## zincite (ZnO), Si incorporated on the Zn sublattice, best-case growth conditions for incorporation, μ_Si = -2.73 eV and μ_Zn = 0 eV with the elemental standard states as zero
r2SCAN with HSE06 band edges + a hydrogenic model with r2SCAN's band mass results
remark: not checked against measurements
formation energy at the VBM for charge state +1: -1.75 eV
formation energy at the VBM for charge state 0: 0.76 eV

## gaseous GeH2Br, name: bromogermyl radical
ωB97X-D3(BJ) results
Ge(center)–H(ligand) distance: 1.541 Å
Ge–Br distance: 2.298 Å
Br–Ge–H valence angle: 107 deg
H–Ge–H angle: 112 deg